Q: What does r2SCAN+rVV10//rev-vdW-DF2 give for COOH adsorbed on Ir(111) precovered with 2.9 CH2CHCH2 per nm² (1.03 nm² cell) (remark: the same calculation in rev-vdW-DF2 missed its lab check on clean surfaces)?
A: The formation energy referenced to gas-phase H₂O, CH₄ and H₂ is 1.05 eV and the weakening of adsorption relative to the clean surface (positive if weaker) is 0.00 eV.